Simulation summary

r²SCAN predicts that N occupying the oxygen site in underdense a-InGaZnO₄ (ρ = 5.53 g cm⁻³) (fourfold O site in the pristine host with Ga at 1.87 Å and In at 2.11, 2.24 and 2.42 Å, EF = EC, ½N₂ and ½O₂ as references) (remark: a learned potential made the glass; not checked against measurements, and a related check on crystals missed; one site in one model; includes a lasting rearrangement of the glass) has a charged-state formation energy (q = +1) of 4.92 eV. r²SCAN predicts that oxygen interstitial defect in amorphous In-Ga-Zn oxide of metal composition In:Ga:Zn = 3:1:2 (at a site where it rests at charge 0 as a peroxide ion, with O bonded to Zn at 2.02 Å, and O bonded to Zn at 1.93 Å, Ga at 1.98 Å, In at 2.39 Å, Fermi level at the conduction band minimum, against ½O2) (remark: a learned potential made the glass; not checked against measurements, and a related check on crystals missed; a single hole may be bound too weakly; one site in one model) has a charged-state formation energy (q = -1) of 0.40 eV.